Calculated properties

We ran DFT (PBEsol) on the band of the wag of CH2 bonded to C and S (mixed with the rock of CH3 bonded to C; one mode per cell) at the reacting site after the step EtSH → SEt* + H* (EtSH dissociates at a bond to H) on pristine Cu(111) (0.9 nm² per periodic cell) (remark: not checked against measurements; the product may have lower forms) and found that its integrated IR absorption intensity per cell, polarised along the surface normal is 8.8 km/mol.
When a Si dangling bond (backed by three Si, a model of the Pb1 centre) near the interface of SiO<sub>2</sub> layer on Si(001) (model no. 2) (1.1 Å into the Si from interface 2, total charge 0, reaction: Si• + HF → Si-F + H) is calculated with hybrid DFT (HSE06) (remark: one path at one site in one model; the released atom ends up bonded, not free; an end point may not be fully relaxed; not checked against measurements), the forward reaction barrier is 1.32 eV.
We ran LAK on r2SCAN geometries on an O atom (neighbours Ga at 1.89 Å (which has 4 O), Ga at 1.92 Å (5 O), Zn at 1.92 Å (4 O); H at 2.25 Å; 2.25 Å from the defect) at interstitial H (charge -1; as H on metal; nearest metals Ga at 1.6 Å, Ga at 1.7 Å, Ga at 2.8 Å, Ga at 3.0 Å and Ga at 3.1 Å) in amorphous gallium-zinc oxide (5:1 Ga:Zn) (remark: such values missed their lab check; a learned potential made the glass; usually not the lowest form at this charge) and found that its ¹⁷O QCC (C_Q) is 5.13 MHz and its η (EFG) is 0.60.
We ran optB86b-vdW on r2SCAN geometries on Nb on Si's site in RhSi [Pnma] (rich limits set by the pure elements or spontaneous vacancies, ignoring other compounds) (remark: not checked against measurements) and found that its heat of solution of bulk niobium at the Rh-rich limit is 0.71 eV and its heat of solution of bulk niobium at the Si-rich limit is 2.28 eV.
We ran DFT (r2SCAN) on the Mn_Cu-F_i pair in CuAl<sub>2</sub> [I4/mcm] (θ-phase, 96 lattice sites per supercell, pair distance 4.24 Å, sharing no host neighbours, F sitting next to 2 Al atoms) (remark: the functionals find different magnetic states) and found that its atomic magnetic moment of manganese is 2.73 μ_B and its atomic magnetic moment of fluorine is 0.00 μ_B.
We ran r2SCAN with HSE06 band edges on Ir on La's site in hexagonal La2O3 [P-3m1] (remark: the carriers may be the host's own; a charge may not be stable; a further charge may be stable) and found that its highest stable charge state is 4 e.
We ran r2SCAN+rVV10 on the band of the Ge-H stretch of GeH bonded to three Ge (one mode per cell) beside the reacting site before the step GeH4(g) → GeH3* + H* (at two bonded surface atoms (bare Ge and bare Ge)) on H/Ge(110) (H-capped everywhere but the reacting site) (1.4 nm² per periodic cell) and found that its wave number (harmonic) is 2020 cm^-1, its anharmonicity-corrected wavenumber (Morse model) is 1939 cm^-1 and its harmonic frequency with H replaced by D is 1438 cm^-1.
We ran hybrid DFT (HSE06) on N on O's site next to Ta on Hf's site in HfZrO4 [Pc] (polar orthorhombic phase, Hf and Zr in alternate (001) planes, charge +1, spin 1/2, on the O site with 2 Hf and 1 Zr at a mean 2.11 Å, about C1 symmetry, nucleus: Zr with 6 O at 2.03 to 2.26 Å and 1 N at 2.28 Å, 2.28 Å from the atom with the most spin) (remark: hardly checked against measurements for such a metal; this charge is never the stable one; the isotropic part is numerically unsure by about 3 MHz; the isotropic part lacks core polarization) and found that its ⁹¹Zr isotropic hyperfine coupling constant is 9.11 MHz.